Calculated properties

Within scalar-relativistic LDA, the F–Zn pair (neutral atoms, isolated) (lowest-lying state found, central collision (b = 0), energy in the centre-of-mass frame) (remark: not checked against measurements) is found to have a distance of closest approach at 1 eV of 1.330 Å, a distance of closest approach at 3 eV of 1.280 Å, a distance of closest approach at 10 eV of 1.170 Å, a distance of closest approach at 30 eV of 1.016 Å, a distance of closest approach at 100 eV of 0.801 Å and a distance of closest approach at 300 eV of 0.590 Å.